[r2SCAN+rVV10] NbOBr3 [P-421m]: first moment of the normalized niobium partial phonon density of states = 216 cm-1, first moment of the normalized oxygen partial phonon density of states = 418 cm-1, first moment of the normalized bromine partial phonon density of states = 114 cm-1
[r2SCAN+U] Ba3Mn2O6 [I4/mmm]: centroid of the phonon DOS = 247 cm-1, θD (from mean phonon frequency) = 475 K, maximum phonon gap = 8 cm-1, vibrational zero-point energy = 46.0 meV/atom, isochoric specific heat capacity (298 K) = 0.388 J/g·K
[r²SCAN] La2Ta2O7F2 [C2/m]: first moment of the normalized lanthanum partial phonon density of states = 139 cm-1, first moment of the normalized tantalum partial phonon density of states = 190 cm-1, first moment of the normalized oxygen partial phonon density of states = 429 cm-1, first moment of the normalized fluorine partial phonon density of states = 244 cm-1
[r²SCAN] Sr2Ga2O5 [Pbca]: first moment of the normalized strontium partial phonon density of states = 139 cm-1, first moment of the normalized gallium partial phonon density of states = 250 cm-1, first moment of the normalized oxygen partial phonon density of states = 418 cm-1
[r²SCAN] CeMgNi4 [F-43m]: centroid of the phonon DOS = 175 cm-1, θD (from mean phonon frequency) = 337 K, maximum phonon gap = 25 cm-1, vibrational zero-point energy = 32.6 meV/atom, isochoric specific heat capacity (298 K) = 0.351 J/g·K
[r²SCAN] hexagonal Y(OH)3: first moment of the normalized yttrium partial phonon density of states = 182 cm-1, first moment of the normalized oxygen partial phonon density of states = 394 cm-1, first moment of the normalized hydrogen partial phonon density of states = 1614 cm-1
[r2SCAN+rVV10] TiGeTe6 [C2/m]: first moment of the normalized titanium partial phonon density of states = 231 cm-1, first moment of the normalized germanium partial phonon density of states = 151 cm-1, first moment of the normalized tellurium partial phonon density of states = 98 cm-1
[r²SCAN] Sr5Co2N4 [P4/ncc]: first moment of the normalized strontium partial phonon density of states = 127 cm-1, first moment of the normalized cobalt partial phonon density of states = 204 cm-1, first moment of the normalized nitrogen partial phonon density of states = 382 cm-1
[r²SCAN] Ga8As7N [F-43m]: first moment of the normalized gallium partial phonon density of states = 176 cm-1, first moment of the normalized arsenic partial phonon density of states = 189 cm-1, first moment of the normalized nitrogen partial phonon density of states = 398 cm-1
[r2SCAN+rVV10] Sr2Bi2Te5 [P-3m1]: first moment of the normalized strontium partial phonon density of states = 111 cm-1, first moment of the normalized bismuth partial phonon density of states = 67 cm-1, first moment of the normalized tellurium partial phonon density of states = 90 cm-1
[r²SCAN] Li4As2O7 [P-1]: first moment of the normalized lithium partial phonon density of states = 422 cm-1, first moment of the normalized arsenic partial phonon density of states = 325 cm-1, first moment of the normalized oxygen partial phonon density of states = 467 cm-1
[r²SCAN] BaRuIrO6 [P312]: first moment of the normalized barium partial phonon density of states = 86 cm-1, first moment of the normalized ruthenium partial phonon density of states = 264 cm-1, first moment of the normalized iridium partial phonon density of states = 192 cm-1, first moment of the normalized oxygen partial phonon density of states = 436 cm-1